DFT-r2SCAN gives Ti incorporated on the Sn sublattice in A15 SnV3 (12.5% Ti-doped) a cell parameter a of 4.924 Å, an average distance from the impurity site to the 12 nearest atoms of 2.696 Å and a ΔV_atom/V_atom of -0.710 %.
PET-OMat-S (machine-learned potential) gives orthorhombic PdNi4CoFe4Mn2 [Pmm2] a polycrystalline shear wave velocity of 2.959 km s⁻¹ and a θ_D from the mean sound velocity of 430.8 K.
PET-MAD-S 1.6 (machine-learned potential) gives Se substituting for P in Ga3AlP4 [I-42m] (1 in 16) a ΔE_sub of -0.09 eV.
LAK gives a neutral Al vacancy (site 6 of 6) in trigonal Al3NP2 [P3m1] (supercell of 48 atoms) (remark: doubtful: the moment doesn't fit the electron count, so bands are partly filled on this k-mesh) a calculated largest gap near E_F of 0.798 eV and a calculated occupied-unoccupied gap of 0.000 eV.
DFT-PBEsol gives a neutral Mo vacancy in tetragonal Al5MoTi2 [P4/mmm] (pure-element reservoirs, 32-atom supercell) an E_f of 0.70 eV.
HISS+SOC predicts that tetragonal CdLiPSe4(100) [I-4] (film thickness 12.4 Å) has a calculated direct gap E_g,dir of 3.375 eV.
DFT-r2SCAN predicts that hexagonal Fe2Ge(10-10) [P-62m] (film thickness 22.8 Å) has a surface energy per unit area of 1.56 J/m^2.
DFT-r2SCAN gives a neutral Si vacancy (site 2 of 2) in monoclinic SnGe3Si [Cm] (pure-element reservoirs, 30-atom supercell) an E_f of 2.74 eV.
DFT-PBEsol predicts that rhombohedral Cu3CoPd4O8 [R-3m] (remark: doubtful) has an E_form of -0.59 eV/atom.
DFT (LDA) gives tetragonal NbCoGe2 [P4/nmm] an electronic DOS in a window of about ±0.2 eV centered on the Fermi energy of 0.581 states/eV per atom.
DFT-r2SCAN predicts that P incorporated on the S sublattice (next to 6 Y) in trigonal Y2SrS3 [P-3m1] (1/12 substitution) has a cell parameter a of 4.011 Å, a lattice parameter c of 9.942 Å, an average distance from the impurity site to the 6 nearest atoms of 2.730 Å and a ΔV_atom/V_atom of 0.851 %.
DFT-PBEsol predicts that a neutral O vacancy (next to 1 Al, 1 In and 1 Zn) in ZnInAlO4 [Cmcm] (28-atom cell) has a calculated largest gap near E_F of 1.618 eV and a calculated occupied-unoccupied gap of 1.618 eV.
DFT-r2SCAN gives rhombohedral BiAlS2(11-20) [R-3m] (film thickness 5.2 Å) an IP of 4.95 eV.
DFT-HSE06 gives monoclinic PdCsBr3(010) [C2/m] (film thickness 16.1 Å) a calculated direct gap E_g,dir of 2.796 eV.
EV93 predicts that monoclinic Ti2ScKO6(001) [C2/c] (film thickness 8.8 Å) has an electron affinity χ of 2.03 eV.
DFT-HSE06 predicts that Re incorporated on the W sublattice in tetragonal tungsten hemiboride [I4/mcm] (1/16 substitution) has an electronic DOS in a window of about ±0.4 eV centered on the Fermi energy of 0.413 states/eV per atom.
DFT-PBEsol predicts that the (001) surface of Au5Ag2In3 [C2/c] (5.2 Å film) has a surface energy per unit area of 0.82 J/m^2.
rVV10 predicts that a 2D sheet of monoclinic InScS3 [P2_1/m] (1L nanosheet) has an effective mass of electrons of 0.59 m₀.
DFT-HSE06 gives BaSiTe3 [P-1] a calculated E_g of 1.44 eV.
DFT-HSE06 predicts that N substituting for P in CsPO2H2 [Pnma] (1 in 8) has a calculated largest gap near E_F of 5.430 eV and a calculated occupied-unoccupied gap of 5.430 eV.
optB88-vdW predicts that Br incorporated on the S sublattice (site 4 of 4) in trigonal Pt3TaS4Se4 [P3m1] (1/12 substitution) has an electronic DOS in a window of about ±0.4 eV centered on the Fermi energy of 0.213 states/eV per atom.
PET-MAD-S 1.6 (machine-learned potential) predicts that LiBaInCl6 [P312] has an E_form of -2.06 eV/atom.
DFT-r2SCAN predicts that tetragonal Mn5Nb4Zr(110) [P4/mmm] (film thickness 4.3 Å) (remark: doubtful) has a work function φ of 4.27 eV.
DFT-HSE06 predicts that a neutral Ta vacancy in tetragonal Zn2Cu3Ta [P4/mmm] (pure-element reservoirs, 24-atom supercell) (remark: doubtful: it includes the strain energy of another functional's geometry) has an E_f of 2.48 eV.
MACE-MPA-0 (machine-learned potential) predicts that TiTaAl4 [Cmcm] has an incompressibility of 145 GPa.
DFT-HSE06 gives cubic RhCa2(111) [Fm-3m] (film thickness 11.8 Å) an electronic DOS in a window of about ±0.2 eV centered on the Fermi energy of 0.700 states/eV per atom.
DFT-HSE06 predicts that CrCo2Zn2 [I4/mmm] has an electronic DOS in a window of about ±0.4 eV centered on the Fermi energy of 0.460 states/eV per atom.
DFT-PBEsol predicts that Cd incorporated on the Pb sublattice in AuCu3-type Pb3U [Pm-3m] (1/24 substitution) (remark: not the ground state) has an electronic DOS in a window of about ±0.4 eV centered on the Fermi energy of 1.962 states/eV per atom, a spin polarization near the Fermi level of 63.73 %, a total magnetic moment per cell of 20.23 μ_B and a maximum spin magnetic moment on a single atom of 2.301 μ_B.
optB88-vdW predicts that a neutral Ir vacancy in rhombohedral Cu2NiIrSc4 [R-3m] (pure-element reservoirs, 32-atom supercell) (remark: doubtful: it includes the strain energy of another functional's geometry) has an E_f of 3.22 eV.
DFT-PBEsol gives Mo substituting for Nb in NbCu2 [P6/mmm] (1 in 12) an electronic DOS in a window of about ±0.4 eV centered on the Fermi energy of 0.372 states/eV per atom.
PET-OMat-S (machine-learned potential) gives Cu incorporated on the Ni sublattice (next to 4 Fe, 4 Mn and 4 Ni) in tetragonal Ni3Fe3Mn2 [P4mm] (1/12 substitution) a ΔE_sub of 0.36 eV.
DFT-PBEsol gives rhombohedral Co3V(0001) [R-3m] (film thickness 19.9 Å) (remark: doubtful) a surface energy per unit area of 2.99 J/m^2.